First-principles data

| Crystal | Space group | System | Method | Median MFP of heat-carrying phonons [nm] | Median velocity of the phonons responsible for heat conduction [km s⁻¹] | τ_median of heat-conducting phonons [ps] |
|---|---|---|---|---|---|---|
| ReDy3O7 | C222_1 | at T = 600 K | DFT-r2SCAN | 12 | 2.6 | 4.0 |
| Sc2Se3 | R-3m | at 600 K | r²SCAN+rVV10 | 13 | 2.3 | 5.7 |
| SrPd3O6 | Cmmm | at 300 K | DFT-r2SCAN | 160 | 3.1 | 41 |
| Mn2SrAsP | I4mm | at T = 600 K | DFT-r2SCAN | 7.5 | 2.2 | 3.2 |
| MgLiAsO4 | Pnma | at T = 300 K | DFT-r2SCAN | 23 | 3.6 | 5.4 |
| BaCu(TeO3)2 | C2/c | at 600 K | DFT-r2SCAN | 5.2 | 1.8 | 3.0 |
| Ca2Sr2SbAsO | I4mm | at T = 600 K | r²SCAN+rVV10 | 15 | 2.6 | 5.5 |
| BiCuO3 | Pnma | at 600 K | DFT-r2SCAN | 13 | 2.0 | 7.0 |